First-principles data

formula & space group & theory & remark & result \\
\hline
Fe1 In1 Ir1 Zr1 & F-43m, no. 216 & DFT-r2SCAN & - & ΔEf -0.40 eV atom⁻¹ \\
Rh6 Si4 Y1 & P-6m2, no. 187 & DFT-r2SCAN & - & elastic constant C11 344 GPa; elastic constant C12 136 GPa; elastic constant C13 176 GPa; elastic constant C33 314 GPa; elastic constant C44 113 GPa \\
O6 Sn1 Te1 Tl2 & P-31c, no. 163 & DFT-HSE06 & - & calculated minimum direct band gap 3.02 eV; calculated band-gap energy (incl. SOC) 2.91 eV; calculated minimum direct band gap with spin-orbit coupling 2.96 eV \\
Fe1 P1 Ti1 & Pnma, no. 62 & DFT-r2SCAN & - & EFG Vzz (Ti) -1.18 ×10²¹ V/m²; EFG asymmetry parameter η at the Ti site 0.72; magnitude of the Ti quadrupole coupling constant 7.08 MHz; highest nuclear quadrupole resonance frequency of titanium 1.43 MHz; EFG Vzz (Fe) 0.76 ×10²¹ V/m²; EFG asymmetry parameter η at the Fe site 0.68 \\
Ba1 Br8 In6 & P-3, no. 147 & r2SCAN+rVV10 & - & ΔEf -1.03 eV atom⁻¹ \\
Ba2Au5Ga2 & P4/mmm & DFT-r2SCAN & - & real part of the dielectric constant at a wavelength of 633 nm -2.3; Im(ε) at 633 nm 11 \\
Cs3Ce2TbS6 & C2/m & DFT-HSE06 & 4f levels left out & calculated band gap Eg 2.86 eV \\
FrEuCl3 & I4/mcm & DFT-HSE06 & - & calculated band gap Eg 2.93 eV \\
Ge1 Sc2 Te1 & R-3m, no. 166 & DFT-r2SCAN & - & volume 23.4 Å³ per atom \\
Cd1 F6 Rh1 & R-3, no. 148 & DFT-r2SCAN & - & K/μ 2.02; P-wave velocity VP 3.13 km s⁻¹; transverse sound velocity 1.71 km s⁻¹; average sound velocity 1.91 km s⁻¹; θD 237 K; κL,min 0.64 W/m-K \\
Nb1 Pt1 Ta3 & P2_1/m, no. 11 & DFT-r2SCAN & - & Ta 5d partial density of states at the Fermi level per eV per Ta atom 0.62; Nb 4d partial density of states at the Fermi level per eV per Nb atom 0.57; Pt 5d partial density of states at the Fermi level per eV per Pt atom 0.25 \\
Zr6Cu7Zn16 & Fm-3m & DFT-r2SCAN & - & density ρ 7.85 g cm⁻³ \\